Calculated properties

We ran rigid-ion Morse (force field) on tetragonal BaFe2ZrO6 (P4/mmm, tetragonal) and found that its mean atomic volume is 11.5 Å^3/atom.
We ran PBEsol on Li2I3 (R-3c) (at 8 GPa) and found that its volume change is -20.97 %.
When monoclinic GeSiO4 (C2, monoclinic) is calculated with PBE, the E_form is -2.18 eV atom⁻¹.
When trigonal Mo2Se3Te (P3m1, trigonal) is calculated with PBE+D3(BJ) (remark: doubtful), the ε(0) is 16.4.
We ran PBEsol on hexagonal TiMoN2 (P-6, hexagonal) (-0.8% biaxial strain in the (0001) plane) and found that its mean atomic volume is 10.2 Å^3/atom.
In the lab, unstrained AlSb (zincblende, F-43m) shows a smallest direct gap of 2.3 eV (295 K, critical point E0, electroreflectance). When wurtzite AlSb (P63mc) (+0.5% biaxial strain in the (11-20) plane) is calculated with r2SCAN+D4, the calculated minimum direct band gap is 1.395 eV.
When Sc2Ge2O7 (Fd-3m) (+1.6% biaxial strain in the (111) plane) is calculated with PBEsol, the total energy per atom referenced to zero strain is 6.149 meV atom⁻¹ and the average of the two in-plane principal stresses (tension taken as positive) is 6.174 GPa.
When monoclinic RuSTe (Cm, monoclinic) (+2% biaxial strain in the (001) plane, other dimensions held) is calculated with PBEsol, the density of states N(E) averaged over approximately E_F ± 0.2 eV is 0.583 states/eV per atom, the total energy per atom referenced to zero strain is 12.30 meV atom⁻¹ and the average of the two in-plane principal stresses (tension taken as positive) is 4.912 GPa.